## NiAs-type platinum monobismuthide (P6_3/mmc), (0001) surface, outermost layer half a plane of Bi, subsurface Pt
r2SCAN results
mean of the two principal surface stresses (tension positive): 1.9 N/m

## Co0.5Ni0.5Si (P213), random alloy
r2SCAN results
energy of mixing: -18.0 meV per atom
solid-solution interaction parameter W: -0.144 eV per shared site
density: 6.70 g/cm^3
excess volume relative to Vegard's law: -0.5 %

## Na2KBO3 (Pmmn), F_O, Wyckoff position 2b at (0.25, 0.75, 0.96)
r2SCAN with HSE06 band edges results
(+/0) level relative to the valence band maximum: 3.95 eV
(+/0) level's depth below the conduction band minimum: 0.73 eV
(0/-) level relative to the valence band maximum: 4.45 eV
(0/-) level's depth below the conduction band minimum: 0.23 eV

## AlZnPSe (R3m), Al_Zn
HSE06 results
remark: further charges may be stable
(+/-) level relative to the valence band maximum: 2.86 eV
(+/-) level's depth below the conduction band minimum: 0.06 eV

## TiBa3S5 (I4/mcm), Va_Ba, Wyck. 8h, x/a = 0.16, y/b = 0.66, z/c = 0
r2SCAN+rVV10 with HSE06 band edges results
remark: further charges may be stable
(2+/0) level relative to the valence band maximum: 0.67 eV
(2+/0) level's depth below the conduction band minimum: 1.54 eV
(0/-) level relative to the valence band maximum: 0.68 eV
(0/-) level's depth below the conduction band minimum: 1.53 eV
(-/2-) level relative to the valence band maximum: 0.76 eV
(-/2-) level's depth below the conduction band minimum: 1.44 eV

## In5AgSe8 (P-42m), Ni_In, 1b lattice site, (x, y, z) = (0.5, 0.5, 0.5), growth limit where this defect forms most easily
r2SCAN+rVV10 with HSE06 band edges results
remark: further charges may be stable
energy of formation for net charge -1 with the electron chemical potential at the VBM: 1.45 eV
energy of formation for net charge -2 with the electron chemical potential at the VBM: 2.95 eV

## MoBi2O6 (Pca2_1), (100) surface, outermost layer O, subsurface half a plane of O, Mo, 2 Bi, half a plane of O and 3 O, from the bulk band edges
HSE06 results
IP: 6.81 eV

## Ba2Pd(AsO4)2 (C2/m), (001) surface, ending in O over O and Ba
r2SCAN results
surface energy σ: 0.33 J/m^2